| formula | space group | system | method | remark | atomic spin population (Voronoi partitioning) [electrons] |
|---|---|---|---|---|---|
| monoclinic HfO2 | P21/c | Si atom occupying a Hf lattice site adjacent to a Si atom occupying a Hf lattice site, charge +1, spin 1/2, about C1 symmetry, nucleus: Si with 4 O at 1.65 to 1.71 Å, part of the defect, 3.2 Å from the atom with the most spin | r²SCAN on HSE06 geometries | - | 0.000 |
| wurtzite GaN | P63mc | Ru on Ga's site, charge +2, spin 1/2, about Cs symmetry, nucleus: Ru with 4 N at 1.88 to 1.93 Å, part of the defect and with the most spin | PBEsol on HSE06 geometries | - | 0.550 |
| hexagonal La2O3 | P-3m1 | H at an interstitial site adjacent to a N atom occupying an O lattice site, charge +1, spin 1/2, on the O site with 6 La at a mean 2.73 Å, about C1 symmetry, nucleus: La with 6 O at 2.28 to 2.69 Å, 1 H at 2.52 Å and 1 N at 2.91 Å, 2.91 Å from the atom with the most spin | r²SCAN on HSE06 geometries | this charge is never the stable one | 0.005 |
| HfZrO4 | Pc | La on Zr's site next to W on Hf's site, polar orthorhombic phase, Hf and Zr in alternate (001) planes, charge 0, spin 1/2, about C1 symmetry, nucleus: Zr with 7 O at 2.03 to 2.26 Å, 3.48 Å from the atom with the most spin | DD-PBE0 on HSE06 geometries | - | 0.003 |